Computed values

Q: What does PBEsol give for ScAlO3 (C2/m)?
A: The bulk modulus is 163 GPa.
Experimentally, ScAlO3 (orthorhombic perovskite, Pnma) has a bulk modulus of 232 GPa (298 K).